Simulation summary

PBEsol run on anatase titania (I4_1/amd, #141), pressure: 2 GPa finished: computed band gap = 2.06 eV; vs measured: TiO2 (anatase, I41/amd) at ambient pressure: band gap = 3.2 eV (bulk value)